According to ωB97M-V//ωB97X-D3(BJ), gaseous GaCl(NH3) (name: amminechlorogallium) (remark: not checked against measurements) has a vertical ionization energy of 8.80 eV and an IE_ad of 8.15 eV.